{"compound": "Na4CP2O7·2H2O", "space_group": "P-4, tetragonal", "system": "neutral missing carbon atom, carbon chemical potential at its upper limit", "method": "r²SCAN+rVV10", "defect formation energy [eV]": -2.28}
{"compound": "Ta0.25Nb0.75", "space_group": "Im-3m, cubic", "system": "statistically disordered mixed crystal", "method": "DFT (r2SCAN)", "energy of formation [eV per atom]": 0.00}
{"compound": "Ti4InGaN2", "space_group": "P-6m2", "system": "(10-10) surface, ending in Ga (out of Ti2Ga) over 2 Ti (out of Ti2In) and 2 N", "method": "DFT (r2SCAN)", "work function [eV]": 3.87}
{"compound": "Rb2TbScTe4", "space_group": "P2/m, monoclinic", "system": "barium-on-rubidium substitution, crystallographic site 1e, x/a = 0.5, y/b = 0.5, z/c = 0", "method": "r²SCAN+rVV10 with HSE06 band edges", "remark": "4f levels left out", "transition level above valence band (+1/0) [eV]": 1.66, "transition level below conduction band (+1/0) [eV]": 0.05}
{"compound": "Li3TlTiS4", "space_group": "P-43m, cubic", "system": "aluminum-on-titanium substitution", "method": "r²SCAN+rVV10 with HSE06 band edges", "remark": "further charges may be stable", "unpaired electrons (charge +1)": 0.00, "unpaired electrons (charge 0)": 1, "unpaired electrons (charge -1)": 0.00}
{"compound": "CdSnAsP", "space_group": "I212121, orthorhombic", "system": "lithium-on-cadmium substitution, at the defect's most favorable μ limit", "method": "r²SCAN+rVV10 with HSE06 band edges", "formation energy with Fermi level at valence band top (charge 0) [eV]": 0.94, "formation energy with Fermi level at valence band top (charge -1) [eV]": 0.96}
{"compound": "GaAs", "system": "Br migration by the interstitial mechanism, zinc-blende, charge +1", "method": "DFT (r2SCAN)", "remark": "not checked against measurements", "migration barrier (in all three dimensions) [eV]": 1.13}
{"compound": "EuPdIn2", "space_group": "Cmcm", "system": "(001) surface, ending in In over EuPd", "method": "DFT (r2SCAN)", "tensile surface stress averaged over directions [N/m]": 0.8}
{"compound": "CaZn3O4", "space_group": "Cm", "system": "Li on Zn's site, site 2a at 0.24 0 0.89", "method": "r²SCAN with HSE06 band edges", "emission width at 300 K (electron capture at charge 0) [eV]": 0.48}
{"compound": "Li2LaTa2O7(1 0 1) slab", "space_group": "I4/mmm, tetragonal", "system": "outermost layer a half layer of La, subsurface O", "method": "DFT (r2SCAN)", "surface energy [J/m²]": 1.21}
{"compound": "BiCuPtS3", "space_group": "P212121", "system": "interstitial H", "method": "r²SCAN with HSE06 band edges", "transition level above valence band (+1/-1) [eV]": 1.07, "transition level below conduction band (+1/-1) [eV]": 0.21}
{"compound": "Zn3Te2Se", "space_group": "Cc, monoclinic", "system": "neodymium-on-zinc substitution, Wyck. 4a, frac. coords. 0 0.08 0", "method": "hybrid DFT (HSE06)", "remark": "4f levels left out", "transition level above valence band (+1/0) [eV]": 2.21, "transition level below conduction band (+1/0) [eV]": 0.02}